1. tetragonal Pd2GaSi in P4/mmm: PET-OMat-S (machine-learned potential) incompressibility 126 GPa
2. hexagonal Zr2VC in P-6m2: SevenNet-0 (machine-learned potential) incompressibility 109 GPa
3. cubic Ti2MoZn in Fm-3m: PET-OMat-S (machine-learned potential) incompressibility 139 GPa
4. Ga2Si2S3O3 in P1: SevenNet-0 (machine-learned potential) incompressibility 44 GPa
5. tetragonal Hf3Pt2Au in P4/mmm: DFT (PBEsol) incompressibility 182 GPa
6. tetragonal BaSr2CaPt in P4/mmm: DFT (PBEsol) incompressibility 25 GPa
7. HfTaB4 in Pmmm: HSE06 hybrid DFT incompressibility 291 GPa
8. trigonal HgZn5Se2Te4 in P3m1: Stillinger-Weber (force field) incompressibility 59 GPa
9. hexagonal V4ZnC2S in P-6m2: DFT (PBEsol) incompressibility 188 GPa
10. V4SnN2Se in P-6m2: DFT (PBEsol) incompressibility 160 GPa
11. cubic Mg2PtCu in Fm-3m: EAM (force field) incompressibility 107 GPa
12. InSbCl6 in P312: PET-MAD-S 1.6+D3(BJ) (machine-learned potential) incompressibility 12 GPa
13. Cs2RhF5 in P4/mmm: HSE06 hybrid DFT incompressibility 24 GPa
14. monoclinic MgCd2HgTe4 in Pm: DFT (PBEsol) incompressibility 40 GPa
15. tetragonal RhPtAl2 in P4/mmm: DFT (PBEsol) incompressibility 209 GPa
16. hexagonal SrNiP in P-6m2: HISS incompressibility 87 GPa